Simulation summary

MgBa2B2S6 (C2/m); WC; mean electron mass 0.62 m_e
K2ScSbTe2S2 (P2/m); PBEsol; mean electron mass 0.38 m_e
CdLiCsSe2 (I-4m2); TM; mean electron mass 0.21 m_e
YInGe2O7 (C2); AM05; mean electron mass 0.35 m_e
CdHgMgS3 (Imm2); PBEsol; mean electron mass 0.13 m_e
Al2Ga4InP7 (R3m); r2SCAN; mean electron mass 0.36 m_e
MgCaLi2Cl6 (R3); r2SCAN (remark: doubtful); mean electron mass 1.30 m_e
HfSi2C3 (P3m1); PBEsol (remark: doubtful); mean electron mass 0.64 m_e
AlGa4P4As (Imm2); r2SCAN (remark: doubtful); mean electron mass 0.33 m_e
SnSrS2 (P2_1/m); r2SCAN; mean electron mass 0.29 m_e
Au2KCsF8 (Imm2); PBEsol (remark: doubtful); mean electron mass 2.48 m_e
BeAg2GeSe4 (I-4); HISS+SOC; mean electron mass 0.17 m_e